DFT results

r²SCAN+rVV10 gives Sr₂UP₃ (C2/m) a computed least direct gap of 1.04 eV and a computed band gap with spin-orbit coupling of 0.80 eV.